1. NaInSn3Ge2 [No. 5], temperature: 300: Boltzmann equation in PET-MAD, on a structure that the potential relaxed and DFT didn't ratio of coherences' conductivity κ_C to total lattice thermal conductivity at 300 K (Boltzmann equation, machine-learned force field) 5.61 %, 4-phonon scattering normalised by total scattering for heat-transporting modes at 300 K (phonon Boltzmann equation, MLFF) 10.8 %, Λ_50 at 300 K (phonon BTE, MLIP) 71.8 nm, BTE-calculated a-axis lattice thermal conductivity κ_L at T = 300 K using a machine learning potential (MLP) 1.99 W/mK, lattice contribution to the thermal conductivity along b at 300 K (Boltzmann transport, ML interatomic potential) 1.45 W/mK, lattice thermal conductivity along [001] at 300 K obtained by solving the BTE with MLIP force constants 1.76 W/mK
2. lanthanum zirconate (La2Zr2O7) [No. 227], temperature: 300: Boltzmann equation in PET-MAD, on a structure that the potential relaxed and DFT didn't ratio of coherences' conductivity κ_C to total lattice thermal conductivity at 300 K (Boltzmann equation, machine-learned force field) 30.63 %, 4-phonon scattering normalised by total scattering for heat-transporting modes at 300 K (phonon Boltzmann equation, MLFF) 17.4 %, Λ_50 at 300 K (phonon BTE, MLIP) 4.7 nm, BTE-calculated a-axis lattice thermal conductivity κ_L at T = 300 K using a machine learning potential (MLP) 1.97 W/mK, lattice contribution to the thermal conductivity along b at 300 K (Boltzmann transport, ML interatomic potential) 1.97 W/mK, lattice thermal conductivity along [001] at 300 K obtained by solving the BTE with MLIP force constants 1.97 W/mK; vs experiment: thermal conductivity 1.56 W/(m K) (pyrochlore)
3. MgAlIrS4 [Imma], temperature: 300: Boltzmann equation in PET-MAD, on a structure that the potential relaxed and DFT didn't ratio of coherences' conductivity κ_C to total lattice thermal conductivity at 300 K (Boltzmann equation, machine-learned force field) 1.59 %, 4-phonon scattering normalised by total scattering for heat-transporting modes at 300 K (phonon Boltzmann equation, MLFF) 3.5 %, Λ_50 at 300 K (phonon BTE, MLIP) 122.2 nm, BTE-calculated a-axis lattice thermal conductivity κ_L at T = 300 K using a machine learning potential (MLP) 18.62 W/mK, lattice contribution to the thermal conductivity along b at 300 K (Boltzmann transport, ML interatomic potential) 11.52 W/mK, lattice thermal conductivity along [001] at 300 K obtained by solving the BTE with MLIP force constants 14.24 W/mK
4. chalcopyrite BeSiN2 [I-42d], temperature: 300: Boltzmann equation in PET-MAD, on a structure that the potential relaxed and DFT didn't ratio of coherences' conductivity κ_C to total lattice thermal conductivity at 300 K (Boltzmann equation, machine-learned force field) 0.46 %, 4-phonon scattering normalised by total scattering for heat-transporting modes at 300 K (phonon Boltzmann equation, MLFF) 2.1 %, Λ_50 at 300 K (phonon BTE, MLIP) 150.7 nm, BTE-calculated a-axis lattice thermal conductivity κ_L at T = 300 K using a machine learning potential (MLP) 149.47 W/mK, lattice contribution to the thermal conductivity along b at 300 K (Boltzmann transport, ML interatomic potential) 149.47 W/mK, lattice thermal conductivity along [001] at 300 K obtained by solving the BTE with MLIP force constants 166.51 W/mK
5. GaAlF6 [R-3], temperature: 300: Boltzmann equation in PET-MAD, on a structure that the potential relaxed and DFT didn't ratio of coherences' conductivity κ_C to total lattice thermal conductivity at 300 K (Boltzmann equation, machine-learned force field) 3.23 %, 4-phonon scattering normalised by total scattering for heat-transporting modes at 300 K (phonon Boltzmann equation, MLFF) 6.4 %, Λ_50 at 300 K (phonon BTE, MLIP) 20.8 nm, BTE-calculated a-axis lattice thermal conductivity κ_L at T = 300 K using a machine learning potential (MLP) 10.06 W/mK, lattice contribution to the thermal conductivity along b at 300 K (Boltzmann transport, ML interatomic potential) 10.06 W/mK, lattice thermal conductivity along [001] at 300 K obtained by solving the BTE with MLIP force constants 13.99 W/mK
6. KGa2Al3SnP6 [P3m1], temperature: 300: Boltzmann equation in PET-MAD, on a structure that the potential relaxed and DFT didn't ratio of coherences' conductivity κ_C to total lattice thermal conductivity at 300 K (Boltzmann equation, machine-learned force field) 0.76 %, 4-phonon scattering normalised by total scattering for heat-transporting modes at 300 K (phonon Boltzmann equation, MLFF) 8.8 %, Λ_50 at 300 K (phonon BTE, MLIP) 45.0 nm, BTE-calculated a-axis lattice thermal conductivity κ_L at T = 300 K using a machine learning potential (MLP) 19.65 W/mK, lattice contribution to the thermal conductivity along b at 300 K (Boltzmann transport, ML interatomic potential) 19.65 W/mK, lattice thermal conductivity along [001] at 300 K obtained by solving the BTE with MLIP force constants 2.75 W/mK
7. KLaTaVO6 [No. 7], temperature: 300: Boltzmann equation in PET-OMat, on a structure that the potential relaxed and DFT didn't ratio of coherences' conductivity κ_C to total lattice thermal conductivity at 300 K (Boltzmann equation, machine-learned force field) 28.20 %, 4-phonon scattering normalised by total scattering for heat-transporting modes at 300 K (phonon Boltzmann equation, MLFF) 6.4 %, Λ_50 at 300 K (phonon BTE, MLIP) 15.2 nm, BTE-calculated a-axis lattice thermal conductivity κ_L at T = 300 K using a machine learning potential (MLP) 2.03 W/mK, lattice contribution to the thermal conductivity along b at 300 K (Boltzmann transport, ML interatomic potential) 2.20 W/mK, lattice thermal conductivity along [001] at 300 K obtained by solving the BTE with MLIP force constants 2.18 W/mK
8. ordered GeAs1.5P0.5 [No. 25], temperature: 300: Boltzmann equation in PET-MAD, on a structure that the potential relaxed and DFT didn't ratio of coherences' conductivity κ_C to total lattice thermal conductivity at 300 K (Boltzmann equation, machine-learned force field) 1.70 %, 4-phonon scattering normalised by total scattering for heat-transporting modes at 300 K (phonon Boltzmann equation, MLFF) 8.8 %, Λ_50 at 300 K (phonon BTE, MLIP) 105.4 nm, BTE-calculated a-axis lattice thermal conductivity κ_L at T = 300 K using a machine learning potential (MLP) 8.54 W/mK, lattice contribution to the thermal conductivity along b at 300 K (Boltzmann transport, ML interatomic potential) 11.13 W/mK, lattice thermal conductivity along [001] at 300 K obtained by solving the BTE with MLIP force constants 0.93 W/mK
9. BaSrPbW3Si3N12 [No. 173], temperature: 300: Boltzmann equation in PET-MAD, on a structure that the potential relaxed and DFT didn't ratio of coherences' conductivity κ_C to total lattice thermal conductivity at 300 K (Boltzmann equation, machine-learned force field) 17.76 %, 4-phonon scattering normalised by total scattering for heat-transporting modes at 300 K (phonon Boltzmann equation, MLFF) 4.1 %, Λ_50 at 300 K (phonon BTE, MLIP) 38.2 nm, BTE-calculated a-axis lattice thermal conductivity κ_L at T = 300 K using a machine learning potential (MLP) 2.15 W/mK, lattice contribution to the thermal conductivity along b at 300 K (Boltzmann transport, ML interatomic potential) 2.15 W/mK, lattice thermal conductivity along [001] at 300 K obtained by solving the BTE with MLIP force constants 2.32 W/mK
10. Cs2W3Mo3Se6 [P-6], temperature: 300: Boltzmann equation in PET-MAD, on a structure that the potential relaxed and DFT didn't ratio of coherences' conductivity κ_C to total lattice thermal conductivity at 300 K (Boltzmann equation, machine-learned force field) 3.45 %, 4-phonon scattering normalised by total scattering for heat-transporting modes at 300 K (phonon Boltzmann equation, MLFF) 13.7 %, Λ_50 at 300 K (phonon BTE, MLIP) 15.0 nm, BTE-calculated a-axis lattice thermal conductivity κ_L at T = 300 K using a machine learning potential (MLP) 0.45 W/mK, lattice contribution to the thermal conductivity along b at 300 K (Boltzmann transport, ML interatomic potential) 0.45 W/mK, lattice thermal conductivity along [001] at 300 K obtained by solving the BTE with MLIP force constants 4.71 W/mK
11. LaCuO2 [R-3m], temperature: 300: Boltzmann equation in PET-MAD, on a structure that the potential relaxed and DFT didn't ratio of coherences' conductivity κ_C to total lattice thermal conductivity at 300 K (Boltzmann equation, machine-learned force field) 0.84 %, 4-phonon scattering normalised by total scattering for heat-transporting modes at 300 K (phonon Boltzmann equation, MLFF) 19.1 %, Λ_50 at 300 K (phonon BTE, MLIP) 174.0 nm, BTE-calculated a-axis lattice thermal conductivity κ_L at T = 300 K using a machine learning potential (MLP) 14.05 W/mK, lattice contribution to the thermal conductivity along b at 300 K (Boltzmann transport, ML interatomic potential) 14.05 W/mK, lattice thermal conductivity along [001] at 300 K obtained by solving the BTE with MLIP force constants 16.01 W/mK
12. Cu2MoO4 [No. 60], temperature: 300: Boltzmann equation in PET-MAD, on a structure that the potential relaxed and DFT didn't ratio of coherences' conductivity κ_C to total lattice thermal conductivity at 300 K (Boltzmann equation, machine-learned force field) 13.34 %, 4-phonon scattering normalised by total scattering for heat-transporting modes at 300 K (phonon Boltzmann equation, MLFF) 18.8 %, Λ_50 at 300 K (phonon BTE, MLIP) 13.8 nm, BTE-calculated a-axis lattice thermal conductivity κ_L at T = 300 K using a machine learning potential (MLP) 4.11 W/mK, lattice contribution to the thermal conductivity along b at 300 K (Boltzmann transport, ML interatomic potential) 1.41 W/mK, lattice thermal conductivity along [001] at 300 K obtained by solving the BTE with MLIP force constants 2.73 W/mK
13. TlZn4TaO7 [No. 186], temperature: 300: Boltzmann equation in PET-MAD, on a structure that the potential relaxed and DFT didn't ratio of coherences' conductivity κ_C to total lattice thermal conductivity at 300 K (Boltzmann equation, machine-learned force field) 7.68 %, 4-phonon scattering normalised by total scattering for heat-transporting modes at 300 K (phonon Boltzmann equation, MLFF) 7.3 %, Λ_50 at 300 K (phonon BTE, MLIP) 21.7 nm, BTE-calculated a-axis lattice thermal conductivity κ_L at T = 300 K using a machine learning potential (MLP) 4.36 W/mK, lattice contribution to the thermal conductivity along b at 300 K (Boltzmann transport, ML interatomic potential) 4.36 W/mK, lattice thermal conductivity along [001] at 300 K obtained by solving the BTE with MLIP force constants 3.44 W/mK
14. Na2LiAs [No. 160], temperature: 300: Boltzmann equation in PET-MAD, on a structure that the potential relaxed and DFT didn't ratio of coherences' conductivity κ_C to total lattice thermal conductivity at 300 K (Boltzmann equation, machine-learned force field) 7.74 %, 4-phonon scattering normalised by total scattering for heat-transporting modes at 300 K (phonon Boltzmann equation, MLFF) 10.9 %, Λ_50 at 300 K (phonon BTE, MLIP) 9.7 nm, BTE-calculated a-axis lattice thermal conductivity κ_L at T = 300 K using a machine learning potential (MLP) 2.12 W/mK, lattice contribution to the thermal conductivity along b at 300 K (Boltzmann transport, ML interatomic potential) 2.12 W/mK, lattice thermal conductivity along [001] at 300 K obtained by solving the BTE with MLIP force constants 1.43 W/mK
15. BaSc2Te4 [No. 10], temperature: 300: Boltzmann equation in PET-MAD, on a structure that the potential relaxed and DFT didn't ratio of coherences' conductivity κ_C to total lattice thermal conductivity at 300 K (Boltzmann equation, machine-learned force field) 4.00 %, 4-phonon scattering normalised by total scattering for heat-transporting modes at 300 K (phonon Boltzmann equation, MLFF) 6.0 %, Λ_50 at 300 K (phonon BTE, MLIP) 18.0 nm, BTE-calculated a-axis lattice thermal conductivity κ_L at T = 300 K using a machine learning potential (MLP) 2.29 W/mK, lattice contribution to the thermal conductivity along b at 300 K (Boltzmann transport, ML interatomic potential) 2.76 W/mK, lattice thermal conductivity along [001] at 300 K obtained by solving the BTE with MLIP force constants 1.59 W/mK
16. K3CuO3 [No. 14], temperature: 300: Boltzmann equation in PET-MAD, on a structure that the potential relaxed and DFT didn't ratio of coherences' conductivity κ_C to total lattice thermal conductivity at 300 K (Boltzmann equation, machine-learned force field) 33.97 %, 4-phonon scattering normalised by total scattering for heat-transporting modes at 300 K (phonon Boltzmann equation, MLFF) 12.3 %, Λ_50 at 300 K (phonon BTE, MLIP) 9.8 nm, BTE-calculated a-axis lattice thermal conductivity κ_L at T = 300 K using a machine learning potential (MLP) 1.19 W/mK, lattice contribution to the thermal conductivity along b at 300 K (Boltzmann transport, ML interatomic potential) 1.22 W/mK, lattice thermal conductivity along [001] at 300 K obtained by solving the BTE with MLIP force constants 1.26 W/mK
17. Mg4NiO6 [No. 151], temperature: 300: Boltzmann equation in PET-OMat, on a structure that the potential relaxed and DFT didn't ratio of coherences' conductivity κ_C to total lattice thermal conductivity at 300 K (Boltzmann equation, machine-learned force field) 17.24 %, 4-phonon scattering normalised by total scattering for heat-transporting modes at 300 K (phonon Boltzmann equation, MLFF) 7.5 %, Λ_50 at 300 K (phonon BTE, MLIP) 16.2 nm, BTE-calculated a-axis lattice thermal conductivity κ_L at T = 300 K using a machine learning potential (MLP) 5.37 W/mK, lattice contribution to the thermal conductivity along b at 300 K (Boltzmann transport, ML interatomic potential) 5.37 W/mK, lattice thermal conductivity along [001] at 300 K obtained by solving the BTE with MLIP force constants 4.36 W/mK
18. zirconium germanate (ZrGeO4) [No. 88], temperature: 300, grain: 20: Boltzmann equation in PET-MAD, on a structure that the potential relaxed and DFT didn't ratio of coherences' conductivity κ_C to total lattice thermal conductivity at 300 K (Boltzmann equation, machine-learned force field) 3.23 %, 4-phonon scattering normalised by total scattering for heat-transporting modes at 300 K (phonon Boltzmann equation, MLFF) 2.1 %, Λ_50 at 300 K (phonon BTE, MLIP) 31.9 nm, BTE-calculated a-axis lattice thermal conductivity κ_L at T = 300 K using a machine learning potential (MLP) 15.02 W/mK, lattice contribution to the thermal conductivity along b at 300 K (Boltzmann transport, ML interatomic potential) 15.02 W/mK, lattice thermal conductivity along [001] at 300 K obtained by solving the BTE with MLIP force constants 8.77 W/mK
19. CuAu-ordered Ga0.5Al0.5As [No. 115], temperature: 300: Boltzmann equation in PET-MAD, on a structure that the potential relaxed and DFT didn't ratio of coherences' conductivity κ_C to total lattice thermal conductivity at 300 K (Boltzmann equation, machine-learned force field) 0.07 %, 4-phonon scattering normalised by total scattering for heat-transporting modes at 300 K (phonon Boltzmann equation, MLFF) 11.7 %, Λ_50 at 300 K (phonon BTE, MLIP) 217.1 nm, BTE-calculated a-axis lattice thermal conductivity κ_L at T = 300 K using a machine learning potential (MLP) 41.26 W/mK, lattice contribution to the thermal conductivity along b at 300 K (Boltzmann transport, ML interatomic potential) 41.26 W/mK, lattice thermal conductivity along [001] at 300 K obtained by solving the BTE with MLIP force constants 36.99 W/mK; vs experiment: Ga0.5Al0.5As (alloy, F-43m): thermal conductivity 11 W/(m K) (alloy)
20. Cu2InMoO4 [No. 166], temperature: 300: Boltzmann equation in PET-OMat, on a structure that the potential relaxed and DFT didn't ratio of coherences' conductivity κ_C to total lattice thermal conductivity at 300 K (Boltzmann equation, machine-learned force field) 0.77 %, 4-phonon scattering normalised by total scattering for heat-transporting modes at 300 K (phonon Boltzmann equation, MLFF) 8.4 %, Λ_50 at 300 K (phonon BTE, MLIP) 113.9 nm, BTE-calculated a-axis lattice thermal conductivity κ_L at T = 300 K using a machine learning potential (MLP) 17.77 W/mK, lattice contribution to the thermal conductivity along b at 300 K (Boltzmann transport, ML interatomic potential) 17.77 W/mK, lattice thermal conductivity along [001] at 300 K obtained by solving the BTE with MLIP force constants 26.08 W/mK
21. nickel metasilicate (NiSiO3) [No. 148], temperature: 300, grain: 20: Boltzmann equation in PET-OMat, on a structure that the potential relaxed and DFT didn't ratio of coherences' conductivity κ_C to total lattice thermal conductivity at 300 K (Boltzmann equation, machine-learned force field) 2.39 %, 4-phonon scattering normalised by total scattering for heat-transporting modes at 300 K (phonon Boltzmann equation, MLFF) 3.5 %, Λ_50 at 300 K (phonon BTE, MLIP) 61.7 nm, BTE-calculated a-axis lattice thermal conductivity κ_L at T = 300 K using a machine learning potential (MLP) 19.59 W/mK, lattice contribution to the thermal conductivity along b at 300 K (Boltzmann transport, ML interatomic potential) 19.59 W/mK, lattice thermal conductivity along [001] at 300 K obtained by solving the BTE with MLIP force constants 17.83 W/mK
22. Zr2O3S [Pcca], temperature: 300: Boltzmann equation in PET-MAD, on a structure that the potential relaxed and DFT didn't ratio of coherences' conductivity κ_C to total lattice thermal conductivity at 300 K (Boltzmann equation, machine-learned force field) 21.35 %, 4-phonon scattering normalised by total scattering for heat-transporting modes at 300 K (phonon Boltzmann equation, MLFF) 6.5 %, Λ_50 at 300 K (phonon BTE, MLIP) 4.8 nm, BTE-calculated a-axis lattice thermal conductivity κ_L at T = 300 K using a machine learning potential (MLP) 5.02 W/mK, lattice contribution to the thermal conductivity along b at 300 K (Boltzmann transport, ML interatomic potential) 1.96 W/mK, lattice thermal conductivity along [001] at 300 K obtained by solving the BTE with MLIP force constants 4.57 W/mK
23. ZnGa2SnN4 [No. 82], temperature: 300, grain: 20: Boltzmann equation in PET-MAD, on a structure that the potential relaxed and DFT didn't ratio of coherences' conductivity κ_C to total lattice thermal conductivity at 300 K (Boltzmann equation, machine-learned force field) 0.15 %, 4-phonon scattering normalised by total scattering for heat-transporting modes at 300 K (phonon Boltzmann equation, MLFF) 3.3 %, Λ_50 at 300 K (phonon BTE, MLIP) 253.8 nm, BTE-calculated a-axis lattice thermal conductivity κ_L at T = 300 K using a machine learning potential (MLP) 61.06 W/mK, lattice contribution to the thermal conductivity along b at 300 K (Boltzmann transport, ML interatomic potential) 61.06 W/mK, lattice thermal conductivity along [001] at 300 K obtained by solving the BTE with MLIP force constants 59.52 W/mK
24. WRe2Se4 [No. 2], temperature: 300: Boltzmann equation in PET-MAD, on a structure that the potential relaxed and DFT didn't ratio of coherences' conductivity κ_C to total lattice thermal conductivity at 300 K (Boltzmann equation, machine-learned force field) 1.38 %, 4-phonon scattering normalised by total scattering for heat-transporting modes at 300 K (phonon Boltzmann equation, MLFF) 5.1 %, Λ_50 at 300 K (phonon BTE, MLIP) 92.6 nm, BTE-calculated a-axis lattice thermal conductivity κ_L at T = 300 K using a machine learning potential (MLP) 5.85 W/mK, lattice contribution to the thermal conductivity along b at 300 K (Boltzmann transport, ML interatomic potential) 5.80 W/mK, lattice thermal conductivity along [001] at 300 K obtained by solving the BTE with MLIP force constants 5.58 W/mK
25. Rb2Si4O9 [No. 2], temperature: 300: Boltzmann equation in PET-MAD, on a structure that the potential relaxed and DFT didn't ratio of coherences' conductivity κ_C to total lattice thermal conductivity at 300 K (Boltzmann equation, machine-learned force field) 30.65 %, 4-phonon scattering normalised by total scattering for heat-transporting modes at 300 K (phonon Boltzmann equation, MLFF) 16.5 %, Λ_50 at 300 K (phonon BTE, MLIP) 3.7 nm, BTE-calculated a-axis lattice thermal conductivity κ_L at T = 300 K using a machine learning potential (MLP) 1.49 W/mK, lattice contribution to the thermal conductivity along b at 300 K (Boltzmann transport, ML interatomic potential) 1.47 W/mK, lattice thermal conductivity along [001] at 300 K obtained by solving the BTE with MLIP force constants 0.65 W/mK
26. zircon-type yttrium arsenate [No. 141], temperature: 300: Boltzmann equation in PET-MAD, on a structure that the potential relaxed and DFT didn't ratio of coherences' conductivity κ_C to total lattice thermal conductivity at 300 K (Boltzmann equation, machine-learned force field) 2.78 %, 4-phonon scattering normalised by total scattering for heat-transporting modes at 300 K (phonon Boltzmann equation, MLFF) 6.0 %, Λ_50 at 300 K (phonon BTE, MLIP) 36.1 nm, BTE-calculated a-axis lattice thermal conductivity κ_L at T = 300 K using a machine learning potential (MLP) 10.71 W/mK, lattice contribution to the thermal conductivity along b at 300 K (Boltzmann transport, ML interatomic potential) 10.71 W/mK, lattice thermal conductivity along [001] at 300 K obtained by solving the BTE with MLIP force constants 20.03 W/mK
27. CaBeAsF [No. 129], temperature: 300: Boltzmann equation in PET-MAD, on a structure that the potential relaxed and DFT didn't ratio of coherences' conductivity κ_C to total lattice thermal conductivity at 300 K (Boltzmann equation, machine-learned force field) 1.79 %, 4-phonon scattering normalised by total scattering for heat-transporting modes at 300 K (phonon Boltzmann equation, MLFF) 8.0 %, Λ_50 at 300 K (phonon BTE, MLIP) 17.8 nm, BTE-calculated a-axis lattice thermal conductivity κ_L at T = 300 K using a machine learning potential (MLP) 13.03 W/mK, lattice contribution to the thermal conductivity along b at 300 K (Boltzmann transport, ML interatomic potential) 13.03 W/mK, lattice thermal conductivity along [001] at 300 K obtained by solving the BTE with MLIP force constants 5.82 W/mK
28. Li2ZnGeO2NF [P2221], temperature: 300: Boltzmann equation in PET-MAD, on a structure that the potential relaxed and DFT didn't ratio of coherences' conductivity κ_C to total lattice thermal conductivity at 300 K (Boltzmann equation, machine-learned force field) 1.69 %, 4-phonon scattering normalised by total scattering for heat-transporting modes at 300 K (phonon Boltzmann equation, MLFF) 4.4 %, Λ_50 at 300 K (phonon BTE, MLIP) 82.2 nm, BTE-calculated a-axis lattice thermal conductivity κ_L at T = 300 K using a machine learning potential (MLP) 23.56 W/mK, lattice contribution to the thermal conductivity along b at 300 K (Boltzmann transport, ML interatomic potential) 7.28 W/mK, lattice thermal conductivity along [001] at 300 K obtained by solving the BTE with MLIP force constants 24.72 W/mK
29. PtS [P42/mmc], temperature: 300: Boltzmann equation in PET-MAD, on a structure that the potential relaxed and DFT didn't ratio of coherences' conductivity κ_C to total lattice thermal conductivity at 300 K (Boltzmann equation, machine-learned force field) 0.21 %, 4-phonon scattering normalised by total scattering for heat-transporting modes at 300 K (phonon Boltzmann equation, MLFF) 11.0 %, Λ_50 at 300 K (phonon BTE, MLIP) 152.9 nm, BTE-calculated a-axis lattice thermal conductivity κ_L at T = 300 K using a machine learning potential (MLP) 62.40 W/mK, lattice contribution to the thermal conductivity along b at 300 K (Boltzmann transport, ML interatomic potential) 62.40 W/mK, lattice thermal conductivity along [001] at 300 K obtained by solving the BTE with MLIP force constants 54.38 W/mK
30. Ni7O10 [No. 10], temperature: 300: Boltzmann equation in PET-OMat, on a structure that the potential relaxed and DFT didn't ratio of coherences' conductivity κ_C to total lattice thermal conductivity at 300 K (Boltzmann equation, machine-learned force field) 3.76 %, 4-phonon scattering normalised by total scattering for heat-transporting modes at 300 K (phonon Boltzmann equation, MLFF) 3.5 %, Λ_50 at 300 K (phonon BTE, MLIP) 32.9 nm, BTE-calculated a-axis lattice thermal conductivity κ_L at T = 300 K using a machine learning potential (MLP) 7.65 W/mK, lattice contribution to the thermal conductivity along b at 300 K (Boltzmann transport, ML interatomic potential) 25.56 W/mK, lattice thermal conductivity along [001] at 300 K obtained by solving the BTE with MLIP force constants 6.98 W/mK
31. TiGe2O6 [No. 162], temperature: 300, grain: 20: Boltzmann equation in PET-MAD, on a structure that the potential relaxed and DFT didn't ratio of coherences' conductivity κ_C to total lattice thermal conductivity at 300 K (Boltzmann equation, machine-learned force field) 5.05 %, 4-phonon scattering normalised by total scattering for heat-transporting modes at 300 K (phonon Boltzmann equation, MLFF) 3.4 %, Λ_50 at 300 K (phonon BTE, MLIP) 22.0 nm, BTE-calculated a-axis lattice thermal conductivity κ_L at T = 300 K using a machine learning potential (MLP) 11.93 W/mK, lattice contribution to the thermal conductivity along b at 300 K (Boltzmann transport, ML interatomic potential) 11.93 W/mK, lattice thermal conductivity along [001] at 300 K obtained by solving the BTE with MLIP force constants 11.44 W/mK
32. NaHf4TiCo5Sb4Te2 [P3m1], temperature: 300: Boltzmann equation in PET-MAD, on a structure that the potential relaxed and DFT didn't ratio of coherences' conductivity κ_C to total lattice thermal conductivity at 300 K (Boltzmann equation, machine-learned force field) 3.65 %, 4-phonon scattering normalised by total scattering for heat-transporting modes at 300 K (phonon Boltzmann equation, MLFF) 5.1 %, Λ_50 at 300 K (phonon BTE, MLIP) 25.9 nm, BTE-calculated a-axis lattice thermal conductivity κ_L at T = 300 K using a machine learning potential (MLP) 6.21 W/mK, lattice contribution to the thermal conductivity along b at 300 K (Boltzmann transport, ML interatomic potential) 6.21 W/mK, lattice thermal conductivity along [001] at 300 K obtained by solving the BTE with MLIP force constants 1.00 W/mK